First-principles data

compound; symmetry; case; theory; result
ordered Hf0.5Ti1.5N; Amm2, #38; -; PBEsol; density of states within about 0.2 eV of the Fermi energy 0.475 states/eV per atom
BiSb3Te6; -; ultrathin sheet; LDA; "a-axis lattice constant 4.212 angstrom; lattice parameter b 7.319 angstrom; vertical distance between the top and bottom atoms 7.354 angstrom"
lithium niobite (LiNbO2); P6_3/mmc, #194; (11-20) face, d_slab = 5.8 Å; PBEsol; specific surface energy 2.4 J m-2
CaHfO2F2; R3m, #160; -; HSE06@PBE; calculated minimum direct band gap 6.394 eV